| formula | case | method | remark | result |
|---|---|---|---|---|
| AlCl(ads) on RuAl(110), mixed Al–Ru termination | supercell area of 1.01 nm² | r2SCAN+rVV10//rev-vdW-DF2 | not checked against measurements; the slab's lower magnetic state isn't used | average adsorption energy per adsorbate at a coverage of 1.0 nm⁻² (negative if bound) -3.54 eV; average adsorption energy per adsorbate at a coverage of 7.9 nm⁻² (negative if bound) -4.03 eV; average adsorption energy per adsorbate at a coverage of 8.9 nm⁻² (negative if bound) -3.91 eV; average adsorption energy per adsorbate at a coverage of 9.9 nm⁻² (negative if bound) -3.78 eV; average adsorption energy per adsorbate at a coverage of 10.9 nm⁻² (negative if bound) -3.51 eV; average adsorption energy per adsorbate at a coverage of 11.8 nm⁻² (negative if bound) -3.27 eV |
| adlayer of CO on Al/Cu-terminated θ-CuAl2(101) | supercell area of 1.41 nm² | r2SCAN+rVV10//rev-vdW-DF2 | not checked against measurements; the surface itself rearranges; at best metastable in rev-vdW-DF2; a forced packing, past saturation | average adsorption energy per adsorbate at a coverage of 17.1 nm⁻² (negative if bound) -0.48 eV |